Computed values

Formula	Case	Functional	Remark	Mean polar displacement of Ba along a [Å]	Mean polar displacement of Ba along b [Å]	Mean polar displacement of Ba along c [Å]
rs-BaO (16-f.u. supercell, 1 Ba replaced with Mg)	stress-free, space group R3m, pseudocubic axes a ≤ b ≤ c	r²SCAN+rVV10	not checked against measurements; includes local shifts around the defects	0.057	0.057	0.057